DFT results

amorphous Zr2Al2O7, reaction Zr-O + H2 → Zr-H + H-O of one molecule with one Zr-O bond, at one 2.12 Å bond picked for a low transition state, with the attacked Zr bonded to 6 O, and the leaving O to 2 Al and 1 Zr at angles of 108° and 130° to the bond; PBE0-D3(BJ) on r2SCAN+rVV10 geometries (remark: a learned potential made the glass; the attacked bond doesn't fully break); theoretical Eg(Γ) at the transition state 6.03 eV; theoretical supercell band gap at Γ in the product state 5.85 eV
amorphous Hf2Si2O5N2, reaction Si-N + H2 → Si-H + H-N of one molecule with one Si-N bond, at one 1.68 Å bond picked as typical, with the attacked Si bonded to 2 O and 2 N, and the leaving N to 2 Si and 1 Hf at angles of 126° and 134° to the bond; PBE0-D3(BJ) on r2SCAN+rVV10 geometries (remark: a learned potential made the glass; the attacked bond doesn't fully break); theoretical supercell band gap at Γ in the product state 5.36 eV
amorphous SiO2 with one OH group to six Si (modelled as Si36O75H6), reaction Si-OH + CH3OH → Si-OCH3 + H2O of one molecule with one Si-OH bond, at one 1.61 Å bond picked as typical, with the attacked Si bonded to 4 O, and the leaving O to 1 H and 1 Si at an angle of 122° to the bond; PBE0-D3(BJ) on r2SCAN+rVV10 geometries (remark: the glass is a bond-switching model; the highest of 2 saddles); theoretical Eg(Γ) at the transition state 7.14 eV
a-Si:H with 10 at.% H (H12Si108 model), reaction Si-Si + H2S → Si-SH + H-Si of one molecule with one Si-Si bond, at one 2.35 Å bond selected for its low-energy transition state, attacked Si coordinated to 4 Si, leaving Si to 4 Si at 99°, 104° and 119° to that bond; PBE0-D3(BJ) on r2SCAN+rVV10 geometries (remark: a learned potential made the glass); theoretical HOMO–LUMO gap at Γ of the initial molecule-free cell 2.23 eV; theoretical Γ-point electronic gap of the cell in the initial state (molecule in place, not yet reacted) 2.15 eV; theoretical supercell band gap at Γ in the product state 2.03 eV
non-crystalline La2Hf2O7, reaction Hf-O + HF → Hf-F + H-O of one molecule with one Hf-O bond, at one 2.03 Å bond between the attacked Hf (bonded to 6 O) and the leaving O (bonded to 1 Hf and 3 La, at 87°, 95° and 96° to the bond), selected for its low transition state; PBE0-D3(BJ) on r2SCAN+rVV10 geometries (remark: a learned potential made the glass); theoretical HOMO–LUMO gap at Γ of the initial molecule-free cell 6.05 eV